Computed values

- monoclinic VMn₂Br₆ (C2/m): DFT-HSE06 calculated VBM–CBM gap 3.5 eV